First-principles data

Crystal  Space group  Case  Theory  Result
monoclinic Ag1 P1 Pt1 S2  P2_1/c, No. 14  -  DFT-r2SCAN  me* 0.62 m_0
LaPt2Al3  P6/mmm  -  DFT-r2SCAN  bulk modulus 130 GPa
orthorhombic Cu3 La3 Ni2  Cmcm, No. 63  -  DFT-r2SCAN  density 7.11 g/cm^3; ΔE vs. competing phases 7 meV/atom; E_coh per atom 4.32 eV/atom; Fermi-level density of states 0.67 per eV per atom
FeAl2O4  I41/amd  -  r2SCANh  maximum atomic magnetic moment μ_max 3.29 μB; volume magnetization μ0M 0.00 T; magnetic energy difference ΔE = E_other − EFM (lowest-energy other order) -19 meV per magnetic atom
orthorhombic Cu2 Si3 Zr2  Cmcm, No. 63  -  DFT-r2SCAN  mean atomic volume 15 Å3/atom
Pd12Cu6Ga  R-3  (01-12) surface  DFT-r2SCAN  WF 4.8 eV
(310) tetragonal C4 Hf5 O1 surface  I4/m, No. 87  -  DFT-r2SCAN  WF 3.0 eV
CsBaNbSe4  P21/m  -  DFT-HSE06  calculated smallest valence-to-conduction band separation at the same k-point 2.66 eV